Simulation summary

Crystal & Symmetry & Functional & Result & experiment \\
\hline
orthorhombic BaMnSb$_{2}$ & Imm2, orthorhombic & r2SCAN+rVV10 & ρ 5.92 g cm⁻³; decomposition energy (negative if stable) -22 meV/atom; atomisation energy per atom 3.64 eV/atom & - \\
rhombohedral moly disulfide & - & r2SCAN+D4 & ρ 4.89 g cm⁻³; decomposition energy (negative if stable) -256 meV/atom & density 5.0098 g/cm³ (3R, single crystal) \\
monoclinic Tl$_{2}$SbBr$_{5}$ & P2$_{1}$, monoclinic & GGA-PBE & ρ 4.64 g cm⁻³; decomposition energy (negative if stable) 18 meV/atom; atomisation energy per atom 2.45 eV/atom & - \\
trigonal Hf$_{3}$Te$_{2}$S$_{4}$ & P$\bar{3}$m1, trigonal & rev-vdW-DF2 & ρ 6.96 g cm⁻³; density of states at the Fermi energy 0.24 per eV per atom & - \\